| formula | symmetry | case | theory | remark | result |
|---|---|---|---|---|---|
| ordered In0.75Al0.25Sb0.75As0.25 | Cm | -1.5% strain along [100], no Poisson relaxation | DFT-LDA | - | strain energy per atom 2.028 meV per atom; stress along the uniaxial loading direction (positive for tension) -1.385 GPa |
| IBr | Cmcm | - | r²SCAN+D3(BJ) | - | lowest Γ-point phonon frequency excluding acoustic modes (imaginary reported as negative) 34.93 cm⁻¹ |
| MgSn2As2 | C2/m | - | AM05 | - | computed bandgap 0.00 eV |
| Y3Pt2Ga intermetallic | P4/mmm | - | r²SCAN+D3(BJ) | - | formation enthalpy -1.09 eV per atom |
| RuPt intermetallic | P4/nmm | - | r²SCAN | without LO-TO splitting | highest Γ-point phonon frequency 242 cm⁻¹ |
| MgSnAsSb | R3m | - | r²SCAN+D3(BJ) | - | conduction-band effective mass 0.06 m_e |
| ordered In0.5Ga0.5P0.25Sb0.75 | P3m1 | - | GGA-PBEsol | - | volume 29.3 Å³ per atom |
| Li2TlAsTe4 | I-42m | - | HSE | - | computed smallest valence-to-conduction band gap at the same k-point 0.824 eV |
| RhAl | P4/mmm | on the lattice of AgAl | HSE03 | - | density of states within about 0.2 eV of the Fermi energy 0.380 states/eV per atom; avg. Fermi velocity vF 8.415 10⁵ m/s |
| barium calcium bismuth fluoride BaCaBiF | P4/nmm | - | HSE | - | formation enthalpy -2.12 eV per atom |
| NiAuSn4 | P4/mmm | - | LDA (VWN) | - | computed bandgap 0.00 eV |
| hafnium lead oxide HfPbO4 | P-42_1m | - | BLYP | - | volume 14.2 Å³ per atom |
| ordered Al0.25Sc0.25In0.5N | I4/mmm | under an applied pressure of 8 GPa | DSH+SOC | - | computed smallest valence-to-conduction band gap at the same k-point 3.361 eV |
| ScPdNi4 intermetallic | F-43m | under uniaxial strain of -1.5% in the [110] direction | GGA-PBEsol | - | volume 12.3 Å³ per atom |
| scandium yttrium nitride Sc5Y3N8 | P4mm | - | DFT-LDA | - | computed bandgap 0.00 eV |
| FePtCu2 intermetallic | P4mm | keeping the FeNiCu2 lattice | r²SCAN+rVV10 | - | density of states within about 0.2 eV of the Fermi energy 0.504 states/eV per atom; avg. Fermi velocity vF 5.542 10⁵ m/s; spin polarisation in the vicinity of the Fermi level -35.94 %; largest on-site spin moment 2.900 μB |